{"formula": "LiCu₂N₂", "sg": "I4/mmm", "xc": "PBEsol", "remark": "without LO-TO splitting", "highest optical phonon frequency at Γ [cm⁻¹]": 941}